{"formula": "ZnSiWOx glass (Zn:Si:W = 52:28:20)", "xc": "r2SCAN with HSE06's shift", "remark": "a learned potential made the glass", "calculated E_Tauc [eV]": 4.38, "refractive index at 633 nm": 1.814}
{"formula": "Ga–Ge–Te–Se glass (15 at.% Ga, 25 at.% Ge, 33 at.% Te and 27 at.% Se)", "xc": "r2SCAN with HSE06's shift", "remark": "a learned potential made the glass; this method failed a lab check: Tauc gap, between like materials", "calculated E_Tauc [eV]": 0.843}
{"formula": "BLiAlOx glass (B:Li:Al = 65:27:8)", "xc": "r2SCAN with HSE06's shift", "remark": "a learned potential made the glass", "calculated E_Tauc [eV]": 7.22, "refractive index at 633 nm": 1.526}
{"formula": "Ge–As–Sb–Te glass (7 at.% Ge, 7 at.% As, 23 at.% Sb and 63 at.% Te)", "xc": "r2SCAN with HSE06's shift", "remark": "a learned potential made the glass; this method failed a lab check: Tauc gap, between like materials", "calculated E_Tauc [eV]": 0.675}
{"formula": "Ge–As–Te glass (18 at.% Ge, 30 at.% As and 52 at.% Te)", "xc": "r2SCAN with HSE06's shift", "remark": "a learned potential made the glass; this method failed a lab check: Tauc gap, between like materials", "calculated E_Tauc [eV]": 0.723}
{"formula": "ZrTiTaOx glass (Zr:Ti:Ta = 65:22:13)", "xc": "r2SCAN with HSE06's shift", "remark": "a learned potential made the glass", "calculated E_Tauc [eV]": 4.46, "refractive index at 633 nm": 2.240}
{"formula": "amorphous Bi56Pb44 oxide", "xc": "r2SCAN with HSE06's shift", "remark": "a learned potential made the glass", "calculated E_Tauc [eV]": 2.89, "refractive index at 633 nm": 2.287}
{"formula": "amorphous Bi63Al24Zn13 oxide", "xc": "r2SCAN with HSE06's shift", "remark": "a learned potential made the glass", "calculated E_Tauc [eV]": 3.28, "refractive index at 633 nm": 2.271}